* Cu$_2$SiSe$_3$ (Cmc2$_1$, orthorhombic): r²SCAN density ρ 5.25 g/cm3, formation energy ΔE$_{cp}$ relative to the most competing phases 22 meV per atom, E$_{coh}$ 3.69 eV atom⁻¹; vs expt.: Cu2SiSe3 (β, monoclinic, Cc): density 5.237 g/cm³ (X-ray density)
* YNa$_{10}$Sb$_9$Te$_{20}$ (C2/c, monoclinic): HSE06 calculated VBM–CBM gap 1.5 eV
* Ca2Tl3InN (R3m): r²SCAN density ρ 7.79 g/cm3, formation energy ΔE$_{cp}$ relative to the most competing phases 62 meV per atom, E$_{coh}$ 2.96 eV atom⁻¹, total density of states (TDOS) at E$_F$ 0.33 per eV per atom
* Si$_3$O$_6$S (P2$_1$, monoclinic): an optimally tuned hybrid calculated VBM–CBM gap 4.9 eV
* Al$_2$La$_3$O$_7$ (I4/mmm, tetragonal), neutral $\mathrm{Vac_{O}}$: r²SCAN vacancy-induced Δμ$_{tot}$ 0.00 Bohr magnetons
* Al$_3$MoSc$_2$ (R$\bar{3}$m, rhombohedral): r²SCAN shear modulus G 77 GPa, Young's modulus 187 GPa
* ordered Ta$_5$Te$_{2.5}$Se$_{6.5}$ (Cm, monoclinic): r²SCAN+rVV10 bulk elastic modulus 67 GPa
* SnPd$_2$Cs (Pmmn, orthorhombic): r²SCAN formation energy from the elements -0.4 eV atom⁻¹
* TaHf$_2$Mg$_2$Na (P$\bar{6}$m2, hexagonal): r²SCAN volume per atom 23 Å³/atom
* Tl4Al2SiTe2S5 (P-1): r²SCAN volume per atom 30 Å³/atom
* Os3Ge3As4 (R-3m), no spin: r²SCAN+rVV10 density ρ 10.86 g/cm3, E$_{coh}$ 5.05 eV atom⁻¹, total density of states (TDOS) at E$_F$ 0.264 per eV per atom
* Bi4O7 (P-1), (110) surface, slab: large: the study of adsorption in HSE06+D4 (starting from r²SCAN's structures) energy of adsorption of OH from the D4-corrected HSE06 hybrid functional 1.79 eV